Simulation summary

transition-state theory on r2SCAN+rVV10 predicts that the etch step (*Ge)SiH2F + H2O(g) → *GeH + SiH2F(OH)(g) (H2O breaking the last Si-Ge back bond) on Ge(111) with a monolayer of H (one on each outermost Ge atom) (periodic slab with a lateral area of 1.25 nm²) (remark: this method missed its lab check on barriers) has a log₁₀ of the barrier-crossing rate (s⁻¹ per free site) from the gas phase at 25 °C and 1 Torr of -11.5, a log₁₀ of the barrier-crossing rate (s⁻¹ per free site) from the gas phase at 250 °C and 1 Torr of -6.0, a log₁₀ of the barrier-crossing rate (s⁻¹ per free site) from the gas phase at 600 °C and 1 Torr of -3.0, a log base 10 of the per-second reaction rate constant of the adsorbed species at 25 °C of -5.0 and a log base 10 of the per-second reaction rate constant of the adsorbed species at 250 °C of 2.3.